Calculated properties

glassy Hf₀.₃₇Ta₀.₃Nb₀.₂₅Y₀.₀₈O₂.₂₃₅ | DFT-r2SCAN (remark: a learned potential made the glass) | total dielectric constant (electronic + ionic): 19.4
glassy Sn₀.₆₃Al₀.₂₇In₀.₁O₁.₈₁₅ | r2SCAN with HSE06's shift (remark: a learned potential made the glass) | calculated Tauc gap: 2.56 eV | refractive index at 633 nm: 1.990
glassy B-Si-H-C (18 at.% Si, 17 at.% H and 16 at.% C, balance B, 2.239 g/cc) | r2SCAN+rVV10 (remark: a learned potential made the glass) | E: 194 GPa | average number of nearest neighbors per atom: 4.86 | average bond distance: 1.839 angstrom | formation energy per atom (E_form): 0.200 eV per atom | hydrostatic pressure: 0.069 GPa
glassy Hf₀.₆₈Lu₀.₃₂O₁.₈₄ | r2SCAN+rVV10 (remark: a learned potential made the glass) | material density: 9.434 g cm⁻³ | E: 133 GPa | ⟨CN_cation⟩: 6.29 | average bond distance: 2.147 angstrom | formation energy per atom (E_form): -3.75 eV per atom
amorphous Sn48Ge20In16Zn16 oxide | r2SCAN+rVV10 (remark: a learned potential made the glass) | material density: 6.168 g cm⁻³ | E: 121 GPa | ⟨CN_cation⟩: 5.47 | average bond distance: 2.033 angstrom | formation energy per atom (E_form): -1.74 eV per atom
glassy Zr₀.₃₄Hf₀.₃₃Ti₀.₃₃O₂ | r2SCAN+rVV10 (remark: a learned potential made the glass) | material density: 6.345 g cm⁻³ | E: 136 GPa | ⟨CN_cation⟩: 6.21 | average bond distance: 2.068 angstrom | formation energy per atom (E_form): -3.56 eV per atom
amorphous Al62Nb28Hf10 oxide | r2SCAN with HSE06's shift (remark: a learned potential made the glass) | calculated Tauc gap: 4.48 eV | refractive index at 633 nm: 1.915
glassy Hf₀.₆₁Ba₀.₃₉O₁.₆₁ | DFT-r2SCAN (remark: a learned potential made the glass) | total dielectric constant (electronic + ionic): 15.9
amorphous Al79Si13Hf8 oxynitride with 26% N | DFT-r2SCAN (remark: a learned potential made the glass) | total dielectric constant (electronic + ionic): 9.56
glassy As₀.₃₆Se₀.₅₉S₀.₀₅ | r2SCAN+rVV10 (remark: a learned potential made the glass) | material density: 4.376 g cm⁻³ | E: 16.2 GPa | average number of nearest neighbors per atom: 2.36 | average bond distance: 2.411 angstrom | formation energy per atom (E_form): -0.0269 eV per atom
amorphous La66Si19Zr15 oxide | r2SCAN with HSE06's shift (remark: a learned potential made the glass) | calculated Tauc gap: 5.34 eV | refractive index at 633 nm: 1.986
amorphous Hf68Si19Zr13 oxide | DFT-r2SCAN (remark: a learned potential made the glass) | total dielectric constant (electronic + ionic): 15.5
amorphous Zr80N20 | DFT-r2SCAN (remark: a learned potential made the glass) | material density: 6.435 g cm⁻³ | average number of nearest neighbors per atom: 11.2 | average bond distance: 3.022 angstrom | formation energy per atom (E_form): -0.607 eV per atom
amorphous Ta50Hf28Al22 oxide | r2SCAN with HSE06's shift (remark: a learned potential made the glass) | calculated Tauc gap: 4.86 eV | refractive index at 633 nm: 2.025
glassy Y₀.₄₆Zr₀.₃Ta₀.₂₄O₁.₈₉ | DFT-r2SCAN (remark: a learned potential made the glass) | total dielectric constant (electronic + ionic): 20.4
glassy Ti₀.₅₉Zr₀.₂₂Hf₀.₁₉O₂ | r2SCAN with HSE06's shift (remark: a learned potential made the glass) | calculated Tauc gap: 4.20 eV | refractive index at 633 nm: 2.308
glassy Nb₀.₃₉La₀.₃₇Ti₀.₂₄O₂.₀₁ | r2SCAN with HSE06's shift (remark: a learned potential made the glass) | calculated Tauc gap: 4.34 eV | refractive index at 633 nm: 2.157
glassy Zr₀.₇La₀.₂₂Bi₀.₀₈O₁.₈₅ | r2SCAN+rVV10 (remark: a learned potential made the glass) | material density: 5.996 g cm⁻³ | E: 117 GPa | ⟨CN_cation⟩: 6.58 | average bond distance: 2.243 angstrom | formation energy per atom (E_form): -3.54 eV per atom
glassy Hf₀.₅₈La₀.₂₅Nb₀.₁₇O₁.₉₆ | r2SCAN with HSE06's shift (remark: a learned potential made the glass) | calculated Tauc gap: 4.55 eV | refractive index at 633 nm: 2.094
glassy Al₀.₃₆Y₀.₃₅Sc₀.₂₉O₁.₅ | a learned potential | mass density ρm: 4.090 g cm⁻³ | atomic number density: 79.09 atoms/nm³ | ⟨CN_cation⟩: 5.588
amorphous Ga6Ge5Te78Se11 | r2SCAN with HSE06's shift (remark: a learned potential made the glass) | refractive index at 1550 nm: 4.543
amorphous Al65Si35 oxynitride with 39% N | DFT-r2SCAN (remark: a learned potential made the glass) | total dielectric constant (electronic + ionic): 8.20
glassy SiAlBOxNy (Si:Al:B = 62:22:16, O:N = 38:62) | r2SCAN+rVV10 (remark: a learned potential made the glass) | material density: 2.820 g cm⁻³ | E: 180 GPa | ⟨CN_cation⟩: 3.88 | average bond distance: 1.707 angstrom | formation energy per atom (E_form): -1.72 eV per atom
glassy Ge₀.₃₈Sb₀.₁₉S₀.₄₃ | r2SCAN with HSE06's shift (remark: a learned potential made the glass; this method failed a lab check: Tauc gap, between like materials) | calculated Tauc gap: 0.575 eV
glassy Si-H (9 at.% H, balance Si, 2.226 g/cc) | DFT-r2SCAN (remark: a learned potential made the glass) | total dielectric constant (electronic + ionic): 14.7
glassy Sn₀.₃₆In₀.₃₅Zn₀.₂₉O₁.₅₄ | r2SCAN with HSE06's shift (remark: a learned potential made the glass) | refractive index at 633 nm: 2.126
glassy YSiOxNy (Y:Si = 51:49, O:N = 88:12) | r2SCAN with HSE06's shift (remark: a learned potential made the glass) | calculated Tauc gap: 5.36 eV | refractive index at 633 nm: 1.832
amorphous Sn76Ga14Zn10 oxide | DFT-r2SCAN (remark: a learned potential made the glass) | total dielectric constant (electronic + ionic): 13.5
amorphous Zn70Sn30 oxide | r2SCAN with HSE06's shift (remark: a learned potential made the glass) | refractive index at 633 nm: 2.084
glassy Ge₀.₁₁As₀.₁₁Se₀.₇₈ | r2SCAN+rVV10 (remark: a learned potential made the glass) | material density: 4.226 g cm⁻³ | E: 12.9 GPa | average number of nearest neighbors per atom: 2.33 | average bond distance: 2.384 angstrom | formation energy per atom (E_form): -0.0534 eV per atom
glassy Hf₀.₅₈Ta₀.₃Si₀.₁₂O₂.₁₅ | DFT-r2SCAN (remark: a learned potential made the glass) | total dielectric constant (electronic + ionic): 15.7
glassy AlSiScOxNy (Al:Si:Sc = 36:35:29, O:N = 79:21) | a learned potential | mass density ρm: 3.057 g cm⁻³ | atomic number density: 82.41 atoms/nm³ | ⟨CN_cation⟩: 4.615